In<sub>3</sub>Al<sub>2</sub>N<sub>2</sub>As<sub>3</sub> (space group R3m) by MACE-MPA-0 (machine-learned potential) => lowest ω<sub>opt</sub>(Γ) (< 0 if imaginary) 33.92 1/cm
Sc<sub>3</sub>VCo<sub>4</sub> (space group R-3m), at the lattice parameters of Sc<sub>3</sub>VRu<sub>4</sub> by r²SCAN (remark: doubtful) => average distance from each atom to its closest neighbor 2.606 Å, average distance from the Co site to its 14 nearest neighbors 2.905 Å
FeCo<sub>2</sub>Ni (space group I-4m2) by r²SCAN (remark: without LO-TO splitting) => highest phonon wavenumber at q = 0 (without LO–TO splitting) 297 1/cm
Sr<sub>3</sub>V<sub>2</sub>Se<sub>7</sub> (space group I4/mmm) by GAM => near-Fermi-level density of states (DOS, window half-width ≈ 0.4 eV) 0.700 states/eV per atom, spin polarisation of the electronic states near the Fermi level 74.33 %, max. atomic spin moment m<sub>s</sub> 1.764 Bohr magnetons
CaNb<sub>2</sub>O<sub>5</sub> (space group Pmmn) by r²SCAN => ΔH<sub>f</sub> -2.9 eV/atom
Ta4Mo3 (space group C2/m) by MACE-MPA-0 (machine-learned potential) => ΔH<sub>f</sub> -0.2 eV/atom
Ga<sub>4</sub>Sb<sub>3</sub>PS<sub>4</sub> (space group Cm) by r²SCAN (remark: doubtful: it includes the strain energy of another functional's geometry) => ΔH<sub>f</sub> -0.4 eV/atom
CrRePt6 (space group P4/mmm) by LDA => mean atomic volume 15 Å^3/atom
In2AsP (space group P4/mmm) by BEEF-vdW (remark: doubtful) => avg. Fermi velocity v<sub>F</sub> 6.063 10⁵ m/s
NbAg<sub>5</sub> (space group P4/mmm) by MACE-MPA-0 (machine-learned potential) => Hill-averaged shear modulus G<sub>H</sub> 23.03 GPa, VRH-averaged elastic modulus E 63.94 GPa, c<sub>11</sub> 159.8 GPa, c<sub>12</sub> 54.34 GPa, c<sub>13</sub> 78.36 GPa, c<sub>33</sub> 119.0 GPa
Hf6Sb2As (space group P-62m) by PET-OMat-S (machine-learned potential) => ΔH<sub>f</sub> -0.5 eV/atom
Pt<sub>3</sub>Cu<sub>2</sub> (space group R-3m) by GGA-PBEsol => near-Fermi-level density of states (DOS, window half-width ≈ 0.2 eV) 0.886 states/eV per atom, Hill-averaged shear modulus G<sub>H</sub> 80.07 GPa, VRH-averaged elastic modulus E 216.0 GPa, c<sub>11</sub> 409.1 GPa, c<sub>12</sub> 177.4 GPa, c<sub>13</sub> 157.5 GPa
CaFeRhP<sub>2</sub> (space group I-4m2) by MACE-MPA-0 (machine-learned potential) (remark: without LO-TO splitting) => highest phonon wavenumber at q = 0 (without LO–TO splitting) 310 1/cm
C<sub>11</sub>H<sub>17</sub>NO<sub>3</sub> (space group P1), under 4 GPa by BEEF-vdW => calculated band gap E<sub>g</sub> 4.3 eV
Ca<sub>2</sub>Au<sub>4</sub>GaGe<sub>3</sub> (space group P-4m2), at the lattice parameters of Ba<sub>2</sub>Au<sub>4</sub>GaGe<sub>3</sub> by PBEsol+SOC => near-Fermi-level density of states (DOS, window half-width ≈ 0.2 eV) 0.448 states/eV per atom
WCs2Br4I2 (space group I4/mmm) by vdW-DF-C09 (remark: doubtful: a missing or small moment may come from starting with too little spin, or none) => near-Fermi-level density of states (DOS, window half-width ≈ 0.2 eV) 1.296 states/eV per atom